[GFN1-xTB (tight binding)] tetragonal ordered PbS0.2Te0.8 [No. 139]: bulk modulus B0 = 93 GPa
[r2SCAN] Ag: bulk modulus B0 = 104 GPa; vs lab value: bulk modulus 105 GPa
[SevenNet-0 (machine-learned potential)] tetragonal IrCuAl2 [No. 123]: bulk modulus B0 = 184 GPa
[LDA] tetragonal Pb2TiSnO6 [No. 123]: bulk modulus B0 = 190 GPa
[PET-MAD-S 1.6 (machine-learned potential)] trigonal SnSi5C6 [No. 156]: bulk modulus B0 = 197 GPa
[PET-MAD-S 1.6 (machine-learned potential)] rock-salt PbTe [No. 225]: bulk modulus B0 = 39 GPa; vs lab value: bulk modulus 41.1 GPa (303 K)
[rigid-ion Morse (force field)] Mg5Zn2O7 [C2/m]: bulk modulus B0 = 174 GPa
[PET-OMat-S (machine-learned potential)] monoclinic Ni3GeSi2 [No. 11]: bulk modulus B0 = 157 GPa